When SnBi2S4 in Pnma is calculated with r2SCAN, the V/N is 26.1 Å^3/atom. We ran r2SCAN on Hf2In8C in R-3m and found that its V/N is 23.0 Å^3/atom. When Sn2As3P in Cm is calculated with HSE06, the V/N is 27.7 Å^3/atom. When Sr5As2O2 in Ima2 is calculated with r2SCANh, the V/N is 26.8 Å^3/atom.